- MgCd$_{4}$S$_{3}$Se$_{2}$ (space group Cm), Bi$_{\mathrm{Cd}}$ defect (next to 4 Se), 1/12 substitution: rev-vdW-DF2 (remark: doubtful: it includes the strain energy of another functional's geometry) ΔE$_{sub}$ 1.96 eV
- TaRh6Pt5 (space group Cmmm), Au substituting for Pt (site 2 of 3), 1 in 15: vdW-DF-C09 (remark: doubtful: it includes the strain energy of another functional's geometry) ΔE$_{sub}$ 0.95 eV
- 6H-silicon carbide, Sn$_{\mathrm{C}}$ defect (site 3 of 3), 1/24 substitution: AM05 (remark: doubtful: it includes the strain energy of another functional's geometry) ΔE$_{sub}$ 7.80 eV
- kesterite Cu$_{2}$ZnGeTe$_{4}$, Nb$_{\mathrm{Ge}}$ defect, 1/4 substitution: HSE (remark: doubtful: it includes the strain energy of another functional's geometry) ΔE$_{sub}$ 0.49 eV
- Ba$_{2}$SrRuO$_{6}$ (space group I4/m), N$_{\mathrm{O}}$ defect (6-fold site), 1/24 substitution: SevenNet-0 (machine-learned potential) (remark: not the ground state) ΔE$_{sub}$ 3.71 eV
- Sc4Hf3ZrN8 (space group R-3m), C substituting for N (next to 2 Hf, 3 Sc and 1 Zr), 1 in 16: SOGGA (remark: doubtful: it includes the strain energy of another functional's geometry) ΔE$_{sub}$ 2.31 eV
- TiTaRu$_{2}$ (space group Cmmm), Fe$_{\mathrm{Ru}}$ defect (site 1 of 2), 1/12 substitution: HSE (remark: doubtful: it includes the strain energy of another functional's geometry) ΔE$_{sub}$ 0.63 eV
- delafossite copper indium oxide, Zr$_{\mathrm{Cu}}$ defect, 1/13 substitution: HSE (remark: doubtful: it includes the strain energy of another functional's geometry) ΔE$_{sub}$ 0.22 eV
- Zr$_{2}$AuAg (space group I4/mmm), Pt$_{\mathrm{Au}}$ defect, 1/8 substitution: r²SCAN ΔE$_{sub}$ -0.81 eV
- PoSbI (space group C2/m), Sn$_{\mathrm{Sb}}$ defect, 1/12 substitution: vdW-DF2 (remark: doubtful: it includes the strain energy of another functional's geometry) ΔE$_{sub}$ 0.05 eV
- TaNb$_{2}$Fe$_{8}$Al (space group P3m1), Cu$_{\mathrm{Fe}}$ defect (site 2 of 4), 1/24 substitution: r²SCAN ΔE$_{sub}$ 0.43 eV
- MgRuIn2 (space group Cmcm), Fe substituting for Ru, 1 in 6: GGA-PBEsol ΔE$_{sub}$ 0.79 eV
- GdMnSi (space group P4/nmm), Sb$_{\mathrm{Si}}$ defect, 1/8 substitution: MACE-MPA-0 (machine-learned potential) ΔE$_{sub}$ 0.61 eV
- PbSe2 (space group I4/mcm), N substituting for Se, 1 in 16: HSE (remark: doubtful: it includes the strain energy of another functional's geometry) ΔE$_{sub}$ 3.65 eV
- Zr$_{5}$TaN$_{6}$ (space group Pm), S$_{\mathrm{N}}$ defect (next to 1 Ta and 5 Zr), 1/12 substitution: PET-OMat-S (machine-learned potential) ΔE$_{sub}$ 2.35 eV
- AuCu5Sn4Bi2 (space group P3m1), Sb substituting for Bi (next to 6 Cu), 1 in 6: MACE-MPA-0 (machine-learned potential) ΔE$_{sub}$ -0.28 eV
- CsCl-type ScPd, Au$_{\mathrm{Pd}}$ defect, 1/16 substitution: GGA-PBEsol ΔE$_{sub}$ 0.16 eV
- FeCoNiB$_{3}$ (space group Cm), Li$_{\mathrm{Ni}}$ defect (site 2 of 2), 1/6 substitution: GGA-PBEsol ΔE$_{sub}$ 0.90 eV
- MgY$_{2}$Pd$_{3}$Al$_{4}$ (space group P$\bar{4}$m2), Cu$_{\mathrm{Pd}}$ defect (8-fold site), 1/12 substitution: PET-OMat-S (machine-learned potential) ΔE$_{sub}$ 1.38 eV
- Ba$_{3}$BiO (space group R$\bar{3}$m), Si$_{\mathrm{Bi}}$ defect, 1/7 substitution: MACE-MPA-0 (machine-learned potential) ΔE$_{sub}$ 1.52 eV
- Y$_{2}$Pt$_{4}$ZnGa$_{3}$ (space group C222), Ge$_{\mathrm{Ga}}$ defect (8-fold site), 1/9 substitution: SG4 ΔE$_{sub}$ 0.12 eV
- LaY3O6 (space group R3), Hf substituting for La, 1 in 4: MACE-MPA-0 (machine-learned potential) ΔE$_{sub}$ -0.04 eV
- Ru-Ir-Ni-Al compound Ru3IrNiAl5 (space group P4mm), copper-on-nickel substitution (Cu_Ni), 1 out of 4: MACE-MPA-0 (machine-learned potential) ΔE$_{sub}$ 0.66 eV
- Zr$_{2}$TiGa$_{2}$ (space group C2/m), Ta$_{\mathrm{Ti}}$ defect, 1/7 substitution: GGA-PBEsol ΔE$_{sub}$ 0.49 eV